Computed values

compound & symmetry & system & method & remark & lattice thermal conductivity reduction at 300 K [%] & 1/κ_defective − 1/κ_pristine at 300 K [m K/kW] \\
\hline
wurtzite aluminum nitride & No. 186 & Sn on the Al site, charge +1, no free-carrier scattering, 1e20 defects/cm³, averaged over directions & r2SCAN + T-matrix and Boltzmann transport & this method missed its lab check on dopants that give free carriers; the defect's scattering is probably a little low & 60 & 4.4 \\